When Cs<sub>3</sub>CoBr<sub>5</sub> (I4/mcm) is calculated with PBEsol (remark: doubtful), the electron effective mass is 2.80 electron masses.
We ran TASK on Sn<sub>3</sub>Zn<sub>5</sub>Se<sub>7</sub>Te (Pm) and found that its electron effective mass is 0.56 electron masses.
When CdZnMo<sub>2</sub>O<sub>8</sub> (P2) (+1.6% (100) biaxial strain) is calculated with PBEsol, the electron effective mass is 1.48 electron masses.
We ran PBEsol on Al3AsSb2 (P3m1) (remark: doubtful: the gap is so narrow that the bands may be inverted) and found that its electron effective mass is 0.19 electron masses.
We ran revPBE on Sn<sub>3</sub>SiO<sub>8</sub> (Immm) (+0.75% (001) biaxial strain) and found that its electron effective mass is 0.22 electron masses.
We ran PBE on Ga<sub>3</sub>AlP<sub>4</sub> (Amm2) (+1% (001) biaxial strain) (remark: doubtful) and found that its electron effective mass is 0.22 electron masses.
When Be<sub>4</sub>TeO<sub>7</sub> (F-43m) (-1.5% (111) biaxial strain) is calculated with PBEsol, the electron effective mass is 0.32 electron masses.
We ran PBE on SnSiO<sub>4</sub> (P2) (-1% (001) biaxial strain) and found that its electron effective mass is 0.52 electron masses.
We ran r2SCAN on SiGe (Imm2) and found that its electron effective mass is 0.26 electron masses.
We ran PBE on KBiHf<sub>2</sub>O<sub>6</sub> (Amm2) and found that its electron effective mass is 1.09 electron masses.
We ran PBE on Na<sub>2</sub>SnMoO<sub>6</sub> (R-3) and found that its electron effective mass is 0.72 electron masses.
We ran r2SCAN on GeSi2 (C2/m) (remark: doubtful) and found that its electron effective mass is 0.21 electron masses.
When a two-dimensional structure of Sb<sub>2</sub>SeTe<sub>2</sub> is calculated with LDA (VWN), the electron effective mass is 0.09 electron masses.
In the lab, AlAs (F-43m) shows an electron mass of 0.34 m_e (300 K, density-of-states, per valley). When B3 AlAs is calculated with WC, the electron effective mass is 0.31 electron masses.
We ran mBJ on Pb2AlNbO6 (Pmm2) (remark: doubtful) and found that its electron effective mass is 0.97 electron masses.
When Rb<sub>4</sub>TiPtBr<sub>12</sub> (P-3m1) (+1.6% (0001) biaxial strain) is calculated with PBEsol, the electron effective mass is 0.83 electron masses.
When monoclinic HfO<sub>2</sub> (P2<sub>1</sub>/c) is calculated with vdW-DF-cx, the electron effective mass is 1.41 electron masses.
When CsHgSbSe3 (Cmc21) (-2% biaxial strain in the (100) plane) is calculated with LDA, the electron effective mass is 0.19 electron masses.
We ran PBEsol on wurtzite MgO (P6<sub>3</sub>mc) (lattice fixed to that of ZnO) and found that its electron effective mass is 0.34 electron masses.
We ran GLLB-SC on SnGeSe2 (Pmc21) (+1% uniaxial strain along [100]) (remark: doubtful: the k-points may have missed a band edge, or a crossing of bands) and found that its electron effective mass is 0.24 electron masses.
We ran PW91 on In<sub>2</sub>AlP<sub>3</sub> (I-4m2) and found that its electron effective mass is 0.10 electron masses.
When LaBiGa<sub>2</sub>O<sub>6</sub> (P-3m1) is calculated with PBE, the electron effective mass is 0.54 electron masses.
When unstrained TiO2 (anatase, I41/amd) is measured, the electron mass is 1 m_e (single crystal). We ran PBEsol on TiO<sub>2</sub> (Fd-3m) (-1.5% (110) biaxial strain) and found that its electron effective mass is 0.92 electron masses.
When KLaHf<sub>2</sub>O<sub>6</sub> (Amm2) is calculated with SCAN, the electron effective mass is 0.62 electron masses.
When MgZnO<sub>2</sub> (P-3m1) (uniaxially strained by +1.2% along [11-20]) is calculated with r2SCAN+D3(BJ)-ATM, the electron effective mass is 0.34 electron masses.
When Ge<sub>5</sub>Si<sub>9</sub> (Cm) (+1.2% shear deformation between [001] and [010]) is calculated with PW91, the electron effective mass is 0.26 electron masses.
When Cd2ZnF6 (Immm) is calculated with PBEsol, the electron effective mass is 0.37 electron masses.
We ran BLYP on Al<sub>2</sub>Te<sub>3</sub> (R3) (+3% shear deformation between [1-100] and [0001]) and found that its electron effective mass is 0.16 electron masses.
When TiSnS4 (P-3m1) (+0.8% biaxial strain in the (0001) plane) is calculated with PBE+D3(BJ) (remark: doubtful: the gap is so narrow that the bands may be inverted), the electron effective mass is 0.70 electron masses.
We ran PBE on fluorite MgF<sub>2</sub> (uniaxial strain ∥ [110]: -3%, transverse dimensions constant) and found that its electron effective mass is 0.50 electron masses.
When Al<sub>2</sub>TeSe (R3m) is calculated with PBE+D3(BJ) (remark: doubtful), the electron effective mass is 0.39 electron masses.
We ran PW91 on Na<sub>2</sub>YAgBr<sub>6</sub> (Fm-3m) and found that its electron effective mass is 0.37 electron masses.